Calculated properties

Silicon dissolved at low concentration in Sn2ZnY (P4/nmm, #129) was studied in r²SCAN (remark: it replaces Sn), where its heat of solution ΔH_sol at the solubility limit equals 0.29 eV and its ΔV equals -8.9 Å³ per solute atom.